Computed values

Task: estimate the GFN1-xTB (tight binding) result for ordered AlAs0.5P0.5 (R3m, #160) (superlattice period 1 + 1).
Answer: volume 21.4 Å³/atom

Q: What does PET-MAD-S 1.6 (machine-learned potential) give for InGa2PSb2 (P3m1, #156)?
A: The volume is 27.7 Å³/atom.

Task: estimate the PBEsol result for Fe2Co2NiPd (P3m1) (2 + 2 superlattice).
Answer: volume 11.5 Å³/atom

Task: estimate the EAM (force field) result for CoNiAg2Cu4 (P4/mmm, #123) (superlattice period 1 + 1) (remark: not the ground state).
Answer: volume 13.3 Å³/atom